PBEsol gives Ag2IrBr6 (space group #225) (remark: without LO-TO splitting) a highest zone-center phonon frequency of 256 cm-1.
SevenNet-0 (machine-learned potential) gives Mo2CrRuN4 (space group #156) (remark: without LO-TO splitting) a highest zone-center phonon frequency of 679 cm-1.
MACE-MPA-0 (machine-learned potential) gives Ti3PdPt2Si3 (space group #156) (remark: without LO-TO splitting) a highest zone-center phonon frequency of 277 cm-1.
PET-OMat-S (machine-learned potential) gives BaMoSbO6 (space group #163) (remark: without LO-TO splitting) a highest zone-center phonon frequency of 686 cm-1.
PBEsol gives Hf3TiFe8 (space group R3m) (remark: doubtful; without LO-TO splitting) a highest zone-center phonon frequency of 377 cm-1.
r2SCAN predicts that RTP (RbTiPO5) (at 10 GPa) (remark: without LO-TO splitting) has a highest zone-center phonon frequency of 1175 cm-1.
PET-OMat-S (machine-learned potential) gives AgPd2Sn4 (space group #166) (remark: without LO-TO splitting) a highest zone-center phonon frequency of 169 cm-1.
PET-OMat-S (machine-learned potential) gives Sr2GaSiP (space group P21/m) (remark: without LO-TO splitting) a highest zone-center phonon frequency of 348 cm-1.
PET-OMat-S (machine-learned potential) gives Bi2SbSe4 (space group #74) (remark: without LO-TO splitting) a highest zone-center phonon frequency of 157 cm-1.
MACE-MPA-0 (machine-learned potential) gives BaZrIrAl (space group #216) (remark: without LO-TO splitting) a highest zone-center phonon frequency of 231 cm-1.
PBEsol gives Ag2In5 (space group #12) (remark: without LO-TO splitting) a highest zone-center phonon frequency of 149 cm-1.
rVV10 predicts that C5H5NTe3 (space group #2) (remark: without LO-TO splitting) has a highest zone-center phonon frequency of 3030 cm-1.
HSE06 predicts that Au2Mo2O7 (space group #2) (remark: without LO-TO splitting) has a highest zone-center phonon frequency of 1075 cm-1.
PET-OMat-S (machine-learned potential) predicts that CsRbK4Cl6 (space group C2/m) (remark: without LO-TO splitting) has a highest zone-center phonon frequency of 168 cm-1.
r2SCAN gives Ga2BN3 (space group Imm2) (at 2.5 GPa) (remark: without LO-TO splitting) a highest zone-center phonon frequency of 915 cm-1.
HSE06 gives IrCu (space group #141) (remark: without LO-TO splitting) a highest zone-center phonon frequency of 232 cm-1.
PET-OMat-S (machine-learned potential) predicts that La6InGe2 (space group #189) (remark: without LO-TO splitting) has a highest zone-center phonon frequency of 162 cm-1.
PBEsol predicts that ScPtCo2 (space group #123) (remark: doubtful: it relaxed to a cell whose proportions differ from the given one's by over 8%; without LO-TO splitting) has a highest zone-center phonon frequency of 285 cm-1.
PET-OMat-S (machine-learned potential) predicts that Co2Ni3 (space group #139) (remark: without LO-TO splitting) has a highest zone-center phonon frequency of 277 cm-1.
MACE-MPA-0 (machine-learned potential) predicts that InAl4PSb4 (space group R3m) (remark: without LO-TO splitting) has a highest zone-center phonon frequency of 381 cm-1.
PBEsol gives UPt4Sn (space group #216) (remark: without LO-TO splitting) a highest zone-center phonon frequency of 251 cm-1.
SevenNet-0 (machine-learned potential) predicts that ZnSnSe (space group #160) (remark: doubtful: it relaxed to a cell whose proportions differ from the given one's by over 8%; without LO-TO splitting) has a highest zone-center phonon frequency of 219 cm-1.
SevenNet-l3i5 (machine-learned potential) gives Rh3PtCu3 (space group #160) (remark: without LO-TO splitting) a highest zone-center phonon frequency of 255 cm-1.
r2SCAN gives ordered KTa0.5Nb0.5O3 (space group #8) (remark: without LO-TO splitting) a highest zone-center phonon frequency of 835 cm-1.